Computed values

CaYIr2Ga [Imm2], +4.5% shear strain between [001] and [100] / OFR2 / density of states within about 0.2 eV of the Fermi level: 0.538 states/eV per atom / energy relative to the unstrained cell: 5.067 meV/atom / shear stress: 2.146 GPa
GeSi3 [Cc], uniaxial [100] strain of +1.5% / r²SCAN / density of states within about 0.2 eV of the Fermi level: 0.054 states/eV per atom / energy relative to the unstrained cell: 2.165 meV/atom / uniaxial stress, positive in tension: 2.443 GPa
Mo6Mn4CoPd [I4/mmm] / PET-OMat-S (machine-learned potential) / bulk modulus: 236 GPa
Pb3MgSe2Te2 [R3m] / SevenNet-0 (machine-learned potential) / volume: 30.2 Å³/atom